Simulation summary

r2SCAN meta-GGA gives In substituting for Mo in amorphous MoN (sample mean, one value per site) (remark: not checked against measurements; a learned potential made the glass; only 2 sites gave a value; sites were chosen for an easy hop of the host's atom) a vacancy binding energy, Eb, with a neighbouring Mo vacancy (positive if attractive) of 1.18 eV.